Calculated properties

With harmonic transition-state theory on optB88-vdW//rev-vdW-DF2, we obtain for the dissociation of adsorbed H₂O into adsorbed OH and H on O-precovered Ru(0001) (7.9 O atoms per nm²) (surface cell area 1.02 nm²) (remark: the same calculation in rev-vdW-DF2 missed its lab check on clean surfaces' barriers) a log10 of the forward rate constant in s⁻¹ at 200 °C of 2.5, a log10 of the forward rate constant in s⁻¹ at 300 °C of 4.3, a log10 of the forward rate constant in s⁻¹ at 400 °C of 5.6, a log10 of the reverse reaction rate per site in s⁻¹ at unit coverages and 300 °C of 8.8 and a base-10 logarithm of the reaction probability per incident gas molecule at 300 °C, if not blocked by the layer of -5.4.

Calculations on the gas-phase reaction Sr(NEt2)2 → Sr(NHEt)(NEt2) + C2H4 with PBE0-D3(BJ) (remark: not checked against measurements) yield a ΔrH(298 K) of 99.1 kJ/mol and a ΔrS(298 K, 1 bar) of 155 J/(mol K).